First-principles data

Calculations on a surface Ru atom (bonded to 2 H and 9 Ru, and to Cl of the adsorbate; level with the adsorbate-free surface's top heavy atom; one of 3 alike) beside reacted Cl2 (split into 2 × Cl (on Ru)) on H-covered Ru(0001) (θ = 1 ML, fcc sites) (coverage 0.99 per nm²) with r2SCAN ΔSCF on r2SCAN+rVV10 geometries (remark: other products may be lower) yield a core-level Ru 3d5/2 binding energy (from the Fermi level, calibrated to one measured line) of 279.87 eV, a core-level Ru 3d5/2 binding-energy shift (relative to the substrate's own line) of -0.12 eV, an initial-state part of the Ru 3d5/2 shift (relative to the substrate's own line) of -0.07 eV and a final-state (screening) part of the Ru 3d5/2 shift (relative to the substrate's own line) of -0.05 eV.